DFT results

formula  symmetry  system  functional  result
BaRhIrSn2  I-4m2  +2.4% biaxial strain in the (100) plane, other dimensions held  r²SCAN  mean nearest-neighbour distance 2.828 angstrom; minimum distance from Ir to its nearest neighbors 2.621 angstrom; d_max from Ir to its first coordination shell 2.639 angstrom
Ru2ReSb  No. 225  in the MnRu2Sb lattice  PBEsol  mean nearest-neighbour distance 2.668 angstrom; ⟨d⟩ from the Re site to its 8 NNs 2.668 angstrom